DFT results

r2SCAN meta-GGA gives AlCdSbSe [R3m] (remark: signs depend on the cell's orientation) a second-harmonic coefficient (d22) of 45.7 pm/V, a second-harmonic coefficient (d31) of 42.6 pm/V and a second-harmonic coefficient (d33) of -39.7 pm/V.
r2SCAN meta-GGA gives KSb4F13 [I-4] (remark: signs depend on the cell's orientation) a second-harmonic coefficient (d31) of 0.22 pm/V and a second-harmonic coefficient (d14) of 0.14 pm/V.